HISS predicts that CsCl-type NdCd (remark: doubtful: the run may have ended in a false, metastable or unconverged electronic or spin state) has a volume per atom of 33.0 Å³ per atom.